DFT results

Q: What does scalar-relativistic r²SCAN give for a free pair of neutral molybdenum and barium atoms (lowest potential curve found, separated-atom asymptote set to zero) (remark: not checked against measurements)?
A: The interaction energy at a separation of 1.4 Å is 49.67 eV, the interaction energy at a separation of 1.5 Å is 31.88 eV, the interaction energy at a separation of 1.6 Å is 20.02 eV, the interaction energy at a separation of 1.8 Å is 7.168 eV, the interaction energy at a separation of 2 Å is 2.068 eV and the interaction energy at a separation of 2.2 Å is 0.443 eV.

Q: What does scalar-relativistic CCSD(T) give for a free pair of neutral chlorine and chromium atoms (lowest potential curve found, separated-atom asymptote set to zero) (remark: not checked against measurements)?
A: The interaction energy at a separation of 0.2 Å is 7854.3 eV, the interaction energy at a separation of 0.25 Å is 5009.9 eV, the interaction energy at a separation of 0.3 Å is 3284.3 eV, the interaction energy at a separation of 0.35 Å is 2239.8 eV, the interaction energy at a separation of 0.4 Å is 1576.7 eV and the interaction energy at a separation of 0.45 Å is 1138.4 eV.